Calculated properties

According to DFT-r2SCAN, rhombohedral Ir2NiBa [R-3m] has an elastic constant (C11) of 280 GPa, an elastic constant (C12) of 99.0 GPa, an elastic constant (C13) of 19.8 GPa, an elastic constant (C33) of 155 GPa, an elastic constant (C44) of 11.5 GPa and an elastic constant (C14) of 3.4 GPa.